DFT results

Task: estimate the ωB97X-D3(BJ) result for the gas-phase oxidative addition of CH3CH2I to Pt(PF3)3 to form Pt(C2H5)I(PF3)3.
Answer: Hirshfeld stockholder charge of the first reactant's platinum atom -0.03 e, bond distance d(C–I) (reactant 2, reacting bond) 2.13 Å, MBO of the reacting C–I bond in reactant 2 1.03 and partial atomic charge (Hirshfeld) on the reacting carbon of the second reactant -0.08 e